First-principles data

Task: estimate the r²SCAN result for a (11-20) slab of In4GaAs2Sb3 [R3m] (6.7 Å thin film).
Answer: EA 4.47 eV

Q: What does rSCAN give for a (110) slab of 3C-SiC (H-terminated 12.3 Å slab) (remark: doubtful: it includes the strain energy of another functional's geometry)?
A: The surface formation energy with respect to the bulk and H2 molecules is -0.088 J/m2.